| formula | symmetry | method | result |
|---|---|---|---|
| Rb2AgCuBr4Cl2 | I4/mmm | r2SCAN+U+rVV10 | interband contribution to ε2 at 0.5 eV 32; interband contribution to ε2 at 0.75 eV 16; interband contribution to ε2 at 1 eV 6.9; interband contribution to ε2 at 1.25 eV 7.3; interband contribution to ε2 at 1.5 eV 3.9; interband contribution to ε2 at 2 eV 1.9 |
| Sc2PTe | P6_3/mmc | r2SCAN | shortest Sc–P distance 2.64 Å; shortest Sc–Te distance 2.97 Å |